Crystal & Symmetry & System & Method & Remark & Result \\
\hline
4H-silicon carbide & P6$_3$mc & C self-interstitial complexed with a Sc dopant on a Si site, 4H polytype, charge 0, spin 1/2, on the quasi-cubic site of Si, about Cs symmetry, nucleus: C with 4 Si at 1.87 to 1.89 Å, 3.01 Å from the atom with the most spin, mean of 2 alike & DD-PBE0 on HSE06 geometries & - & isotropic ¹³C hyperfine coupling a 14.8 MHz; axial ¹³C hyperfine coupling b (A∥ = a + 2b) 1.97 MHz; net spin on the atom (in its Voronoi cell) 0.019 electrons \\
diamond (carbon) & - & substitutional B impurity complexed with a substitutional Al impurity, charge +1, spin 1/2, about Cs symmetry, nucleus: C with 3 C at 1.50 to 1.52 Å and 1 Al at 1.80 Å, 2.88 Å from the atom with the most spin, mean of 2 alike & hybrid DFT (HSE06) & probably depends on the cell's size & isotropic ¹³C hyperfine coupling a 6.35 MHz; axial ¹³C hyperfine coupling b (A∥ = a + 2b) 6.91 MHz; net spin on the atom (in its Voronoi cell) 0.052 electrons; net s spin on the atom (in its PAW sphere) 0.002 electrons; net p spin on the atom (in its PAW sphere) 0.035 electrons \\